Formula & Space group & Method & Remark & E$_f$ [eV/atom] \\
\hline
Ba3Zn2 & P-3m1 & PET-OMAD-S (machine-learned potential) & - & -0.06 \\
lanthanum iron silicide (LaFeSi$_3$) & I4mm, tetragonal & HSE06 & - & -0.33 \\
hafnium tantalum oxide (HfTaO$_4$) & I4$_1$md, tetragonal & LDA & doubtful: it includes the strain energy of another functional's geometry & -3.36 \\
TiHf$_2$CN$_2$ & I4mm, tetragonal & HSE06 & doubtful: it includes the strain energy of another functional's geometry & -1.54 \\
CsNaCaH4 & I4mm & PBEsol+D3(BJ) & - & -0.32 \\
magnesium vanadium gallium carbide (MgV$_4$GaC$_2$) & P$\bar{6}$m2, hexagonal & HSE06 & - & -0.49 \\
tantalum titanium molybdenum phosphide (Ta$_2$TiMoP$_4$) & P3m1, trigonal & LDA & - & -1.00 \\
antimonyl bromide & P4/nmm, tetragonal & rev-vdW-DF2 & - & -1.26 \\